compound & symmetry & case & theory & remark & A_iso(⁹⁹Tc) [MHz] & ⁹⁹Tc dipolar hyperfine constant b (A∥ = a + 2b) [MHz] \\
\hline
C & Fd-3m & Tc on C's site, charge +1, spin 1, about Td symmetry, nucleus: Tc with 12 C at 1.84 to 2.58 Å, part of the defect and with the most spin & HSE06 & transition-metal guests' couplings missed their lab check; the orbital term is left out, and may be large & -193 & 0.00 \\